Calculated properties

| compound | space group | case | theory | remark | result |
|---|---|---|---|---|---|
| ordered Hf₀.₅Zr₀.₅O₂ | Pc, no. 7 | aluminum–yttrium defect pair (Al_Hf–Y_Hf), polar orthorhombic phase, Hf and Zr in alternate (001) planes, charge -1, spin 1/2, about C1 symmetry, nucleus: Zr with 7 O at 2.06 to 2.33 Å, 3.62 Å from the atom with the most spin | DD-PBE0 on HSE06 geometries | this charge is never the stable one | ⁹¹Zr nuclear quadrupole coupling constant (NQCC) -28.8 MHz; site spin magnetisation (Voronoi-cell integration) -0.001 electrons |
| Co monomer on Mo(110) with a quarter of the first-layer atoms replaced by Pd | - | - | RPBE | the same calculation in r2SCAN+rVV10 missed its lab check on metal adatoms; functionals disagree on its spin; the added element's arrangement is assumed | adatom binding energy relative to the free atom (negative = bound) -3.856 eV |
| S substituting for one Si atom at a depth of 2.8 Å in Si/Ti-terminated C54-TiSi₂(131) | - | axis convention a < b < c | BEEF-vdW on rescaled rev-vdW-DF2 geometries | the same calculation in rev-vdW-DF2 missed its lab check on pure metals | substitution energy of S for Si (S referenced to gas-phase H₂S minus H₂, Si to solid Si) 0.02 eV; segregation energy ΔE_seg referenced to a like site 4.6 Å beneath the surface (negative values favour this site) 0.05 eV |
| m-ZrO₂ | - | zinc substituting for zirconium (Zn_Zr), spin state with total moment 0 μB for defect charge 0 and 1 μB for defect charge -1 | HSE06 | one charge is never the lowest (negative U) | charge-state transition level (0/1−) referenced to the VBM 1.81 eV; charge-state transition level (0/1−) under the CBM 3.48 eV |
| heavily doped Si (Fd-3m) with S substituting for 0.781% of the host atoms (3.9×10²⁰ cm⁻³) | - | periodic dopants in the neutral charge state, lattice vectors of the r2SCAN-relaxed undoped host, spin-orbit effects omitted | r2SCAN | not checked against measurements; its carriers are neither clearly free nor bound | shift of the valence band maximum on doping, referenced to the host atomic cores -0.043 eV; spectral weight retained by the valence band edge 97 %; S share of the VB edge 0.7 % |
| cubic W | Pm3̄n, no. 223 | dissolved Ag | PBEsol on r²SCAN geometries | the same calculation in r2SCAN missed its lab check on differences between solutes | equilibrium vacancy-mechanism diffusion activation energy Q, measured from its lowest-energy site 6.48 eV |
| hydroxylated β-Ga2O3(010), with 5.8 terminal OH and 5.8 bridging OH per nm² | - | reaction OH* + H2O2 → OOH* + H2O (surface group's replacement), 1.37 nm² cell | ωB97M-V//r²SCAN+rVV10 | not checked against measurements | transition-state energy relative to the adsorbed state 0.50 eV; saddle-point energy relative to the separated reactants -0.50 eV; reverse barrier from the adsorbed products 0.32 eV |
| bare Cu(100) | - | Zr atom (bonded to 4 Cl, and to 5 Cu of the surface) of intact adsorbed ZrCl4, coverage 0.99 per nm² | r²SCAN on r²SCAN+rVV10 geometries | - | initial-state Bader charge of Zr (no core hole) 2.05 e; final-state partial charge on Zr from Bader analysis, including the charge of the core hole 1.67 e; adsorbate Bader electron gain in the core-hole state (overstates charge transfer) 1.21 |
| Cl substituting for Sc at the coincidence interface of Al3Sc(111) with Si-terminated 3C-SiC(111) | - | one solute atom per 1.16 nm², matched at 4:13 surface cells, rotated by 13.9°, SiC strained by 4.1% and 4.1% | r2SCAN | not checked against measurements; an idealized interface, with no sites tried inside the SiC | min E_seg vs. substitutional solute in bulk Al₃Sc (E_seg < 0: segregation favored) -2.48 eV |
| diamond (C) | - | cobalt on a lattice site (Co_C), charge -1, spin 1, about C3v symmetry, nucleus: C with 4 C at 1.54 to 1.56 Å, 2.94 Å from the atom with the most spin, mean of 3 alike | HSE06 | - | isotropic ¹³C hyperfine coupling constant 4.80 MHz; dipolar part of the ¹³C hyperfine interaction, (A∥ − A_iso)/2 0.53 MHz; site spin magnetisation (Voronoi-cell integration) 0.011 electrons; site-projected net spin of s character (PAW sphere) 0.001 electrons; p-projected spin magnetization within the atom's PAW sphere 0.006 electrons |
| the reaction Al(CH3)2* → Al(CH3)* + CH3* on Al/Co-terminated CoAl(110) precovered with 14.3 Al per nm² | - | 0.91 nm² cell | harmonic transition-state theory on rev-vdW-DF2 | this method missed its lab check on clean surfaces' barriers; an adsorbed state may be short-lived; no saddle, as the path falls straight to the products | log₁₀ of the forward rate constant kf (s⁻¹) at 200 °C 12.4; log₁₀ of the forward rate constant kf (s⁻¹) at 300 °C 12.4; log₁₀ of the forward rate constant kf (s⁻¹) at 400 °C 12.3 |
| thermal-mode ALD of CoSi₂, step 1 CoH(PF₃)₄, step 2 SiCl₄, step 3 H₂, on the CoSi₂(110) growth surface with both Co and Si in the terminating layer | - | doses: 10 Pa for 2 s then 100 Pa for 10 s then 100 Pa for 10 s, with 5 s purges | a mean-field microkinetic model on rev-vdW-DF2 (worse than guessing on published processes) | this model missed its lab check; growth from the precursor alone may be false; some by-products' volatility is assumed; no growth of CoSi2; that may be false, as this functional puts deposition too far uphill | net GPC (Co, 100 °C) 0.00 atoms/nm²; net GPC (Si, 100 °C) -0.0062 atoms/nm²; net GPC (Co, 200 °C) 0.00 atoms/nm²; net GPC (Si, 200 °C) 0.00 atoms/nm² |
| perovskite-type CaTiO₃ in which bismuth replaces 4 of the calcium atoms and scandium replaces 4 of the titanium atoms in 8 formula units | - | one SQS supercell, zero stress, Cc symmetry, apc ≤ bpc ≤ cpc | PBEsol | not checked against measurements; the perovskite cell's tilts and polarity may come from its cation order | average bond angle at the anions bridging octahedra 151.4 °; maximum angular distortion of the unit cell from 90° 0.7 ° |
| single Zr atom adsorbed on clean AlN(101̄0) | - | - | rev-vdW-DF2 | the same calculation in r2SCAN+rVV10 missed its lab check on barriers | adatom migration barrier for hopping in the most favorable direction 1.018 eV; hopping barrier in the direction with the second-lowest diffusion barrier 3.131 eV |
| (100)-oriented LiF surface | - | ligand transfer F* + SiCl2(CH3)2 → Cl* + SiFCl(CH3)2, which hands Cl to a top Li atom (originally bonded to 5 F), 1.18 nm² slab cell | transition-state theory on HSE06-D3(BJ)//r²SCAN+rVV10 | r2SCAN+rVV10 missed its lab check on barriers; a lower path may exist; the products lie above the transition state | log10(k/s⁻¹) from the adsorbed state at 150 °C 1.9; log10(k/s⁻¹) from the adsorbed state at 250 °C 4.0; log10(k/s⁻¹) from the adsorbed state at 350 °C 5.3 |
| cubic AuAl₂ | Fm3̄m, no. 225 | diffusion of interstitial bromine | r²SCAN + harmonic transition-state theory | not checked against measurements; the lowest interstitial has a host atom off its site, which may take a high barrier to reach; in the undisturbed crystal it would dissolve less, bind to vacancies much more strongly and perhaps move faster; the barrier differs much at the rougher settings that chose the path; most of the impurity would be trapped at vacancies, so a measured diffusivity would be lower; reaching this path from the most stable site may cost more | log10 of the diffusion coefficient in m²/s at 100 °C -17.5; log10 of the diffusion coefficient in m²/s at 400 °C -13.0; log10 of the diffusion coefficient in m²/s at 800 °C -10.9; diffusion activation energy Q (from the slope of the Arrhenius plot at 400 °C) 0.75 eV; common logarithm of the diffusion frequency factor D₀ in m²/s at 400 °C -7.3 |
| gas-phase ligand exchange Rh(EtCp)(cod) + AlCl3 → Rh(cod)Cl + Al(EtCp)Cl2 | - | cod: 1,5-cyclooctadiene | PBE0-D3(BJ)//ωB97X-D3(BJ) | not checked against measurements | enthalpy of the singlet transition state for step 1 of 2 relative to the separated reactants at 298 K -17.3 kJ mol⁻¹ |
| rearranged amorphous InGaZnO₄ with OH, then modified by adding 1.7 HCl per nm² | - | recoil ejection of GaCl from the surface, GaCl launched as a whole with 9.045 eV along the outward normal, its Ga having 3 bonds to surface O and lying 1.71 Å below the outermost atom, 1.16 nm² surface cell, T = 0 K, single trajectory | r²SCAN molecular dynamics | may be off, as the trajectory didn't conserve energy well; a learned potential made the glass | net potential-energy increase ΔEp after 13.3 fs 1.11 eV; net potential-energy increase ΔEp after 26.8 fs 2.68 eV; net potential-energy increase ΔEp after 44.8 fs 4.17 eV; net potential-energy increase ΔEp after 68.8 fs 5.31 eV; net potential-energy increase ΔEp after 100.3 fs 5.85 eV; net potential-energy increase ΔEp after 139.3 fs 6.44 eV |
| corundum (Al₂O₃) | - | sulfur–vacancy defect pair (S_O–V_O), in the most stable geometry along its diffusion pathway | r2SCAN | a rival form or path lies close; not checked against measurements | relaxation volume in charge state 0 12.6 Å3 |
| unmodified rhodium (111) | - | ordered monolayer of the phosphonic acid C10H6F17O3P (R-PO(OH)2 → RPO3H* + ½ H2, R = 1H,1H,2H,2H-perfluorodecyl), 1-molecule cell, 2.68 molecules/nm² | rev-vdW-DF2 | this kind of calculation missed its lab check; such changes were mostly too negative | work function change upon coating -0.09 eV |
| FE Hf₀.₅Zr₀.₅O₂(111) (Pca2_1) between (111)-oriented rhodium plates with no voltage across them | - | 6 cation planes thick, ordered alloy, fcc Rh strained to fit the film, abrupt single-domain model, polarization counted from cubic fluorite, with 1/2 O added for each outermost cation at its top interface, polarized away from the top interface | PBEsol with a finer k-mesh on r²SCAN+rVV10 geometries | not checked against measurements; includes any change in the interface's reconstruction | energy of the oxidized interface relative to the stoichiometric one (uncorrected, referenced to O₂ at 0 K) -1.74 eV per O added |
| amorphous In-Ga-Zn oxide (In:Ga:Zn = 2:1:2) | - | hydroxyl's H at interstitial H (charge -1; with two electrons trapped on metals) | r2SCAN | such values missed their lab check, which had only other elements; a learned potential made the glass; most sites may ionize in a larger cell; some sites aren't minima in HSE06; most sites include a lasting rearrangement of the glass; most sites are probably less stable than at charge +1 | average absolute value of C_Q(²H) across 30 sites 0.234 MHz; min abs(C_Q) for ²H over 30 sites 0.141 MHz; highest absolute value of C_Q(²H) across 30 sites 0.310 MHz; 1σ dispersion in the magnitude of C_Q (e²qQ/h) for ²H over 30 sites 0.048 MHz; ²H NQCC magnitude abs(C_Q), averaged over the 3 sites where its O is bonded to 2 In 0.262 MHz; mean abs(C_Q) for ²H over the 3 sites whose O is coordinated to 2 In + 1 Ga 0.198 MHz |
| HfO₂ in space group Pca2₁ (No. 29) | - | film constrained in plane to the (101) net of the polar phase, biaxially strained by +3%, in its own energetically favored orientation | r²SCAN+rVV10 | not checked against measurements | relative energy (polar Pca2_1 film = 0) 0.0 meV per formula unit |
| substitutional N on an O site near the amorphous HfO₂/amorphous InGa₃Zn₂O₈ interface | - | 2.3 Å into the amorphous InGa3Zn2O8 from interface 1, at a site bonded to 2 Ga + 1 In, Fermi level at the VBM of amorphous InGa3Zn2O8, against N2 molecules and O2 molecules | HISS | one site in one model; includes a wider rearrangement of the stack; not converged with the cell's size; its depth differs with its charge; not checked against measurements | formation energy of the defect with charge q = +5 -8.45 eV; formation energy of the defect with charge q = +4 -7.10 eV |